First-principles data

Ge4SSeTe2 (C2/m) | r²SCAN | heat of formation -0.05 eV/atom